Calculations on tetragonal AgCuSc2S4 (space group No. 121) with r2SCAN+D3(BJ) yield a mean electronic dielectric constant ε∞ of 6.825 and a long-wavelength refractive index n∞ averaged over polarisation directions of 2.612.

With DFT (PBEsol), we obtain for orthorhombic MgCd3SeTe3 (space group No. 38) (remark: doubtful: two programs disagree under PBEsol) a mean electronic dielectric constant ε∞ of 8.886 and a long-wavelength refractive index n∞ averaged over polarisation directions of 2.981.

Calculations on triclinic Cs2Sb2STe3 (space group No. 1) with AK13 yield a mean electronic dielectric constant ε∞ of 5.003 and a long-wavelength refractive index n∞ averaged over polarisation directions of 2.237.

With r2SCAN+D3(BJ)-ATM, we obtain for rhombohedral InGa2AlAs4 (space group No. 160) (remark: doubtful) a mean electronic dielectric constant ε∞ of 10.98 and a long-wavelength refractive index n∞ averaged over polarisation directions of 3.314.

With DFT (PBEsol), we obtain for triclinic Ga4Se3S5 (space group No. 1) (-1.2% biaxial strain in the (001) plane) (remark: doubtful) a mean electronic dielectric constant ε∞ of 8.703 and a long-wavelength refractive index n∞ averaged over polarisation directions of 2.950.

With PBEsol+U, we obtain for tetragonal Zn2SbBr (space group No. 122) (remark: doubtful) a mean electronic dielectric constant ε∞ of 8.165 and a long-wavelength refractive index n∞ averaged over polarisation directions of 2.857.

Calculations on tetragonal LiCd2InTe4 (space group No. 121) with DFT (PBEsol) (remark: doubtful) yield a mean electronic dielectric constant ε∞ of 8.015 and a long-wavelength refractive index n∞ averaged over polarisation directions of 2.831.

With r2SCAN+D3(BJ)-ATM, we obtain for monoclinic Ca4TeSF4 (space group No. 12) a mean electronic dielectric constant ε∞ of 3.462 and a long-wavelength refractive index n∞ averaged over polarisation directions of 1.861.

With DFT (PBEsol), we obtain for Sr2HgO3 (space group I4/mmm) (remark: doubtful) a mean electronic dielectric constant ε∞ of 6.704 and a long-wavelength refractive index n∞ averaged over polarisation directions of 2.589.

Calculations on RbVCl6 (space group F-43m) with EV93 (remark: doubtful) yield a mean electronic dielectric constant ε∞ of 3.188 and a long-wavelength refractive index n∞ averaged over polarisation directions of 1.785.

With EV93, we obtain for BeCu2SiS4 (space group I-42m) a mean electronic dielectric constant ε∞ of 6.712 and a long-wavelength refractive index n∞ averaged over polarisation directions of 2.591.

Calculations on monoclinic AlGa2AsO7 (space group No. 8) (on the lattice of AlGa2PO7) with r2SCAN+D3(BJ) yield a mean electronic dielectric constant ε∞ of 3.261 and a long-wavelength refractive index n∞ averaged over polarisation directions of 1.806.